With SevenNet-0 (machine-learned potential), we obtain for plutonium monoantimonide (PuSb) [Fm-3m] (+0.75% isotropic strain within the (001) plane) an E(ε) − E(0) of 1.410 meV atom⁻¹ and a mean biaxial stress (tension positive) of 0.968 GPa.
With DFT (r2SCAN), we obtain for Ba3Ge2Si2 [Immm] (+0.75% isotropic strain within the (001) plane) a V/N of 30 Å³ per atom.
With DFT-PBEsol, we obtain for Pb2Se3 [C2/c] a V/N of 27 Å³ per atom.
Calculations on HfCaN2O8 [P-3] with DFT (LDA) (remark: doubtful) yield a hole effective mass m_h* harmonically averaged over directions of 1.764 m_0.
With SevenNet-l3i5 (machine-learned potential), we obtain for CuAgBr6 [R-3] (remark: doubtful: it relaxed to a cell whose proportions differ from the given one's by over 8%) an enthalpy of formation of -0.2 eV atom⁻¹.
Calculations on CrMo8 [I4/mmm] (+1% isotropic strain within the (001) plane) with PET-OMAD-S (machine-learned potential) yield a V/N of 15 Å³ per atom.
With r2SCAN+rVV10, we obtain for SnC6Si [Amm2] (uniaxial [010] strain of +2%, laterally clamped) an E(ε) − E(0) of 0.396 meV atom⁻¹ and a uniaxial stress (tension positive) of 0.548 GPa.
Calculations on Ba3As2Sb [P-62m] (-3.6% isotropic strain within the (10-10) plane) with PET-OMat-S (machine-learned potential) yield an E(ε) − E(0) of 14.21 meV atom⁻¹ and a mean biaxial stress (tension positive) of -1.724 GPa.